Task: estimate the r2SCAN result for Al3Mg8 in P-1.
Answer: bulk modulus 47 GPa

Q: What does r2SCAN+rVV10 give for α-hydrogen iodate?
A: The bulk modulus is 29 GPa.

Task: estimate the r2SCAN result for Al8Ir2Cr in Immm.
Answer: bulk modulus 145 GPa

Q: What does r2SCAN give for SnAuBa in P-6m2?
A: The bulk modulus is 42 GPa.

Task: estimate the r2SCAN result for Ca2NiAgN in P4/mmm.
Answer: bulk modulus 77 GPa

Q: What does r2SCAN give for InPdCa2O6 in P21/c?
A: The bulk modulus is 154 GPa.

Task: estimate the r2SCAN result for D019 AlLa3.
Answer: bulk modulus 39 GPa

Q: What does r2SCAN+U give for CuMn5P4O16 in P21?
A: The bulk modulus is 73 GPa.

Task: estimate the r2SCAN result for Y5LaSe6 in C2/m.
Answer: bulk modulus 82 GPa

Task: estimate the r2SCAN result for Sc8CoNi2 in C2/m.
Answer: bulk modulus 73 GPa

Q: What does r2SCAN give for Zn3AuPtRhZr3 in P-6?
A: The bulk modulus is 149 GPa.

Q: What does r2SCAN give for Mg2ZnCrN4 in I-42m?
A: The bulk modulus is 146 GPa.